Calculated properties

- cubic Cs2NaAsCl6 (Fm-3m, No. 225): HSE06 computed smallest direct gap 4.134 eV
- GeSi<sub>3</sub> (Pmma, no. 51): CAM-B3LYP computed smallest direct gap 3.869 eV
- PdTeO3 (P21/m), -1% biaxial strain in the (001) plane: HSE06 computed smallest direct gap 2.357 eV
- SrLa<sub>2</sub>Te<sub>2</sub>F<sub>4</sub> (I4/mmm, no. 139): HSE06 computed smallest direct gap 1.359 eV
- Sc<sub>2</sub>InYN<sub>4</sub> (scandium indium yttrium nitride) (C2/m, no. 12): HSE06 computed smallest direct gap 2.240 eV
- MgCd3Se2Te2 (Cmm2): PBEsol computed smallest direct gap 0.815 eV
- AlP (P42/mnm), +3% uniaxial strain along [001]: HSE06 computed smallest direct gap 2.116 eV [measured: unstrained AlP (zincblende, F-43m): smallest direct gap = 3.62 eV (298 K)]
- CsRb<sub>2</sub>LuI<sub>6</sub> (cesium rubidium lutetium iodide) (R3, no. 146): DD-RSH-CAM computed smallest direct gap 6.546 eV